Simulation summary

When a N substitutional on S (next to 3 Ta) in TaMoS2Se2 in P3m1 (1 in 8) is calculated with optB88-vdW (remark: doubtful), the density of electronic states g(E) within roughly 0.4 eV on either side of the Fermi level is 0.353 states/eV per atom.